At the an independent-particle absorption spectrum (r2SCAN+rVV10, shifted to HSE06's gap) level, Ba3SrTa2O9 (P63/m, No. 176) (gap: HSE06, wavelength: 589, thickness: 500) shows a theoretical energy of the absorption threshold above the fundamental gap of 0.14 eV, a refractive index at 589 nm of 1.96 and a birefringence at 589 nm of 0.068.
At the DFT (PBEsol) level, NbTe (Fm-3m) shows a ΔE_f of 0.35 eV per atom.
At the DFT (r2SCAN) level, inverse perovskite La3InO shows a net magnetic moment μ of 0.00 μ_B/atom.
At the HSE06 with spin-orbit coupling level, Bi2Po2Te (P-3m1, No. 164) shows a HSE06 band gap including spin–orbit coupling of 0.00 eV, an E_inv (HSE06, negative for inverted bands) of -1.04 eV and a HSE06 topological band gap of 0.00 eV.
At the DFT-LDA level, Zr2AlC MAX phase (P63/mmc) (compare: mixture) shows a LDA equilibrium volume of 16.66 Å³ per atom and a LDA formation energy of -0.703 eV per atom.
According to DFT (r2SCAN), Hf2Zr3Ir3N (Cmcm, No. 63) has an average volume per atom of 16.9 Å³ per atom.
According to hybrid DFT (HSE06), CuZnTeI (I212121, No. 24) has a ΔE_f of -0.46 eV per atom.
According to DFT (r2SCAN), AcBi2O4Cl (P4/mmm, No. 123) has an average volume per atom of 18.6 Å³ per atom.